Calculated properties

* SrCuScSe₃ (space group Pnma): r2SCAN Cu NQCC (absolute value) 5.70 MHz, Cu NQR frequency ν_NQR (highest line) 2.85 MHz, electric field gradient Vzz at Sc -1.34 ×10²¹ V/m², Sc-site field-gradient asymmetry parameter 0.33, Sc NQCC (absolute value) 7.11 MHz, Sc NQR frequency ν_NQR (highest line) 1.51 MHz
* CaSc₂Pd₄Ga (space group R-3m): r2SCAN average Bader volume of Ca 12.8 Å^3, average Bader volume of Sc 11.0 Å^3, average Bader volume of Pd 23.7 Å^3, average Bader volume of Ga 14.4 Å^3
* Sc₄ZrAu₅ (space group Pmmm): r2SCAN volumetric mass density 10.7 g/cm³
* V₆CP₂ (space group C2/m): r2SCAN N_3d(EF) of V in states/(eV·V atom) 0.72, N_2p(EF) of C in states/(eV·C atom) 0.053, N_3p(EF) of P in states/(eV·P atom) 0.054